Calculated properties

Q: What does HSE give for SnGeSc4S8 [R3m]?
A: The calculated density is 3.182 g/cm^3, the mean distance to the closest neighbouring atom is 2.500 angstrom, the a-axis length is 7.517 angstrom, the unit cell dimension c is 20.08 angstrom and the average S-site bond length (4 nearest neighbors) is 2.625 angstrom.

Q: What does SOGGA give for SrPdAs [P-6m2]?
A: The C33 is 81.51 GPa, the C44 is 31.21 GPa, the ν_H is 0.302, the isotropic aggregate V_P is 4.268 km s⁻¹, the S-wave velocity of the polycrystalline material is 2.274 km s⁻¹ and the θ_D from the mean sound velocity is 266.5 K.